At the DFT (PBEsol) level, TiS$_{2}$ in No. 225 (in the unit cell of ZrS$_{2}$) (remark: doubtful) shows a D(E) averaged from about 0.2 eV below to about 0.2 eV above E$_{F}$ of 0.983 states/eV per atom.
According to DFT (PBE), SrCa$_{6}$Pb in No. 123 (remark: doubtful: the k-mesh, or the interpolation on it, may be too coarse) has a D(E) averaged from about 0.2 eV below to about 0.2 eV above E$_{F}$ of 0.860 states/eV per atom.